With r2SCAN, we obtain for Ag7Se2S2 in Cm an E_f of -0.09 eV atom⁻¹.

With r2SCAN+U, we obtain for SrLa15Ni8O32 in Cm (remark: the magnetic order is undecided) a net magnetization of 0.12 μ_B/atom.